the reaction Rh(C2H4)(acac)* → Rh(acac)* + C2H4* on Rh(211), acac: acetylacetonate; harmonic transition-state theory on RPBE//rev-vdW-DF2; log10 of the forward rate constant in s⁻¹ (200 °C) 6.8; log10 of the forward rate constant in s⁻¹ (300 °C) 7.8; log10 of the forward rate constant in s⁻¹ (400 °C) 8.4; log10 of the backward rate constant in s⁻¹ (300 °C, per site at unit coverages) 2.3
the reaction Ir(Me-amd)(CO)2* → Ir(CO)2* + Me-amd* on Ir(111), Me-amd: N,N'-dimethylacetamidinate; harmonic transition-state theory on rev-vdW-DF2 (remark: this method missed its lab check on barriers; DFT didn't follow the whole path); log10 of the forward rate constant in s⁻¹ (200 °C) 7.0; log10 of the forward rate constant in s⁻¹ (300 °C) 7.6; log10 of the forward rate constant in s⁻¹ (400 °C) 8.0; log10 of the backward rate constant in s⁻¹ (300 °C, per site at unit coverages) 7.5; log10 of the reaction probability per collision from the gas (300 °C) 0.0
reaction Ru(Cp)* + O* → Ru* + cyclo[CH(O)CHCHCHCH]* on Ru(10-15); harmonic transition-state theory on r²SCAN+rVV10//rev-vdW-DF2 (remark: the same calculation in rev-vdW-DF2 missed its lab check on barriers; the saddle is only one stage's, and another may be higher; the barrier may be far too high, as the path may not begin at the reactant's lowest pose; DFT didn't follow the whole path); log10 of the forward rate constant in s⁻¹ (200 °C, per site at unit coverages) -14.0; log10 of the forward rate constant in s⁻¹ (300 °C, per site at unit coverages) -9.3; log10 of the forward rate constant in s⁻¹ (400 °C, per site at unit coverages) -6.0; log10 of the backward rate constant in s⁻¹ (300 °C, per site at unit coverages) 8.0
SiH3SiHSiH3* → SiH3SiH* + SiH3* on Si-terminated PtSi(011) (b < a < c); harmonic transition-state theory on rev-vdW-DF2 (remark: this method missed its lab check on barriers; an earlier saddle may be higher); log10 of the forward rate constant in s⁻¹ (200 °C) 5.0; log10 of the forward rate constant in s⁻¹ (300 °C) 6.2; log10 of the forward rate constant in s⁻¹ (400 °C) 7.1; log10 of the backward rate constant in s⁻¹ (300 °C, per site at unit coverages) 2.4
reaction CH3NH* → CH3* + NH* on Si/Ti-terminated C54-TiSi2(131) (axes a < b < c); harmonic transition-state theory on RPBE//rev-vdW-DF2; log10 of the forward rate constant in s⁻¹ (200 °C) -1.3; log10 of the forward rate constant in s⁻¹ (300 °C) 1.3; log10 of the forward rate constant in s⁻¹ (400 °C) 3.0; log10 of the backward rate constant in s⁻¹ (300 °C, per site at unit coverages) -6.1
MoO2Br2(a) → MoOBr2(a) + O(a) on the Mo(110) surface with a preadsorbed zinc density of 14.3 atoms/nm², slab cell with a surface area of 1.12 nm²; harmonic transition-state theory on RPBE//rev-vdW-DF2 (remark: DFT didn't follow the whole path; may be too fast, as any rise to the separated fragments isn't counted); log10 of the forward rate constant in s⁻¹ (200 °C) -0.8; log10 of the forward rate constant in s⁻¹ (300 °C) 1.5; log10 of the forward rate constant in s⁻¹ (400 °C) 3.2; log10 of the reaction probability per collision from the gas (300 °C) -16.7
reaction Ta(HI)N* → TaN* + HI* on N-terminated ε-TaN(10-11); harmonic transition-state theory on rev-vdW-DF2 (remark: this method missed its lab check on barriers; the saddle is mainly another motion than the bond's breaking; further bonds break past the saddle); log10 of the forward rate constant in s⁻¹ (200 °C) 9.3; log10 of the forward rate constant in s⁻¹ (300 °C) 9.9; log10 of the forward rate constant in s⁻¹ (400 °C) 10.4; log10 of the backward rate constant in s⁻¹ (300 °C, per site at unit coverages) 7.1
dissociation of adsorbed WO2Cl into adsorbed WO2 and Cl on W(110); harmonic transition-state theory on RPBE//rev-vdW-DF2; log10 of the forward rate constant in s⁻¹ (200 °C) 5.3; log10 of the forward rate constant in s⁻¹ (300 °C) 6.5; log10 of the forward rate constant in s⁻¹ (400 °C) 7.4; log10 of the backward rate constant in s⁻¹ (300 °C, per site at unit coverages) 3.4
bond-breaking step that turns adsorbed CH2N into adsorbed CH2 plus nitrogen adatom on Al/Sc-terminated Al3Sc(111); harmonic transition-state theory on RPBE//rev-vdW-DF2; log10 of the forward rate constant in s⁻¹ (200 °C) 0.4; log10 of the forward rate constant in s⁻¹ (300 °C) 2.6; log10 of the forward rate constant in s⁻¹ (400 °C) 4.1; log10 of the backward rate constant in s⁻¹ (300 °C, per site at unit coverages) -2.6
loss of one Br atom from adsorbed MoOBr4 to the surface, forming MoOBr3* and Br*, on Si-terminated MoSi2(112) in the tetragonal phase; harmonic transition-state theory on RPBE//rev-vdW-DF2 (remark: the surface itself rearranges; further bonds break past the saddle); log10 of the forward rate constant in s⁻¹ (200 °C) 11.5; log10 of the forward rate constant in s⁻¹ (300 °C) 11.8; log10 of the forward rate constant in s⁻¹ (400 °C) 11.9
reaction AlCl* → Al* + Cl* on Al/Ni-terminated NiAl(110) precovered with 10.7 O per nm², slab cell with a surface area of 0.94 nm²; harmonic transition-state theory on optB88-vdW//rev-vdW-DF2 (remark: the same calculation in rev-vdW-DF2 missed its lab check on clean surfaces' barriers; the surface itself rearranges; only an estimate, as no saddle converged); log10 of the forward rate constant in s⁻¹ (200 °C) -3.6; log10 of the forward rate constant in s⁻¹ (300 °C) -0.7; log10 of the forward rate constant in s⁻¹ (400 °C) 1.3; log10 of the backward rate constant in s⁻¹ (300 °C, per site at unit coverages) 13.1
Si2Cl6(ads) → 2 SiCl3(ads) on NiSi(111) with Ni/Si termination; harmonic transition-state theory on rev-vdW-DF2 (remark: this method missed its lab check on barriers; only an estimate, as no saddle converged); log10 of the forward rate constant in s⁻¹ (200 °C) 4.9; log10 of the forward rate constant in s⁻¹ (300 °C) 6.2; log10 of the forward rate constant in s⁻¹ (400 °C) 7.1; log10 of the backward rate constant in s⁻¹ (300 °C, per site at unit coverages) -9.3; log10 of the reaction probability per collision from the gas (300 °C) -6.5